First-principles data

Within PBEsol, a neutral Al-on-Sb antisite (site 3 of 5) in Ga5AlPSb5 (P1) (24-atom cell, from the pure elements) is found to have an energy of formation of 1.6 eV. $\mathrm{V_{O}}$ (q = 0) (5-fold site) in cadmium tin oxide Cd$_{6}$SnO$_{8}$ (Fm$\bar{3}$m) (supercell size: 30 atoms, reference: pure elements) was studied in MS0 (remark: doubtful: it includes the strain energy of another functional's geometry), where its energy of formation equals 3.5 eV. Within PBEsol, $\mathrm{Sb_{i}}$ (q = 0) in calcium copper manganese antimonide Ca$_{3}$Cu$_{2}$Mn$_{2}$Sb$_{4}$ (P$\bar{3}$m1) (supercell size: 33 atoms, reference: pure elements) (remark: doubtful) is found to have an energy of formation of 0.4 eV. $\mathrm{Ge_{Si}}$ (q = 0) (4-fold site) in ordered LaNi$_{2}$Ge$_{0.5}$Si$_{1.5}$ (P$\bar{4}$m2) (supercell size: 30 atoms, reference: pure elements) was studied in HSE06 (remark: doubtful: it includes the strain energy of another functional's geometry), where its energy of formation equals 0.1 eV. Within HSE06, a neutral vacant rubidium site (Va(Rb)) in RbLaS2 (R-3m, rhombohedral) (28-atom cell, from the pure elements) (remark: doubtful: it includes the strain energy of another functional's geometry) is found to have an energy of formation of 4.2 eV. Within rVV10, $\mathrm{V_{Cl}}$ (q = 0) (1-fold site) in osmium chloride OsCl$_{4}$ (Cmmm) (30-atom supercell, Os-rich conditions) is found to have an energy of formation of 1.6 eV. Within r²SCAN+SOC, $\mathrm{Al_{Cu}}$ (q = 0) in intermetallic IrCuAl$_{2}$ (Cmme) (supercell size: 32 atoms, reference: pure elements) is found to have an energy of formation of 1.4 eV. $\mathrm{V_{F}}$ (q = 0) (11-fold site) in Pb$_{4}$F$_{7}$I (Cmcm) (supercell size: 24 atoms, reference: pure elements) was studied in SevenNet-l3i5 (machine-learned potential), where its energy of formation equals 3.9 eV. Within PET-OMAD-S (machine-learned potential), $\mathrm{C_{i}}$ (q = 0) in scandium hafnium nitride Sc$_{2}$HfN$_{3}$ (P$\bar{3}$m1) (supercell size: 24 atoms, reference: pure elements) is found to have an energy of formation of 4.8 eV. A neutral Rh vacancy in HfRh3B (Pm-3m) (35-atom cell, from the pure elements) was studied in HSE06 (remark: doubtful: it includes the strain energy of another functional's geometry), where its energy of formation equals 1.6 eV. $\mathrm{V_{Sn}}$ (q = 0) (site 2 of 4) in Sn$_{4}$Ge$_{2}$STe$_{5}$ (P3m1) (supercell size: 36 atoms, reference: pure elements) was studied in r²SCAN, where its energy of formation equals 0.7 eV. Within r²SCAN+rVV10, $\mathrm{W_{Ta}}$ (q = 0) in tantalum tungsten carbide Ta$_{2}$W$_{3}$C$_{5}$ (P$\bar{6}$m2) (supercell size: 40 atoms, reference: pure elements) is found to have an energy of formation of 0.1 eV.